First-principles data

| Formula | Symmetry | Case | Functional | Remark | Electron affinity χ [eV] | lab value |
|---|---|---|---|---|---|---|
| In2PSb | P3m1 | (11-20)-oriented surface, 4.4 Å film | r²SCAN | - | 3.6 | - |
| aluminum bromide | C2/m | free-standing 2D crystal, 3 layers | PBE+D3(BJ) | - | 3.2 | - |
| thenardite (sodium sulfate) | - | (010)-oriented surface, 9.8 Å film | GGA-PBEsol | - | 2.1 | - |
| GaSbSe2Te | R3m | free-standing 2D crystal, 1 layer | PBE+D3(BJ) | doubtful | 4.3 | - |
| BrClLi2 | P4/mmm | (110)-oriented surface, 16.0 Å film | GGA-PBE | - | 1.5 | - |
| Mo2S3Se | Cm | free-standing 2D crystal, 2 layers | GGA-PBE | doubtful | 4.2 | - |
| PbGeBr2I2 | P2/m | sheet, 3 layers | LDA | - | 4.4 | - |
| CGeSi4 | P3m1 | (11-20)-oriented surface, 3.6 Å film | LDA | - | 4.5 | - |
| CdHgS2 | R3m | (11-20)-oriented surface, 8.4 Å film | HSE06 | - | 4.4 | - |
| SSe3Sn2 | Pc | free-standing 2D crystal, 2 layers | optB88-vdW | doubtful | 5.4 | - |
| β-Si3N4 | P63/m | (0001) surface, 7.3 Å film | GGA-PBE | - | 3.8 | Si3N4 (amorphous): electron affinity 2 eV |
| MgO3Zn2 | Imm2 | (010)-oriented surface, 9.7 Å film | HSE06@PBE | - | 4.1 | - |
| PtSe4Zr | P2/m | free-standing 2D crystal, 4 layers | r²SCAN | doubtful: the cells may differ in a second way, such as a distortion that only some of them made, so their differences needn't come from the stated change | 4.9 | - |
| CdO2Zn | P3m1 | (11-20)-oriented surface, 5.2 Å film | PBE+D4 | - | 4.7 | - |
| zinc-blende CdTe | F-43m | (110) surface, 13.8 Å film | GGA-PBEsol | - | 4.0 | CdTe (zinc blende, F-43m): electron affinity 4.28 eV (300 K) |
| galena (lead sulfide) | Fm-3m | (110)-oriented surface, 8.3 Å film | GGA-PBEsol | - | 3.4 | PbS (Fm-3m): electron affinity 4.6 eV (300 K) |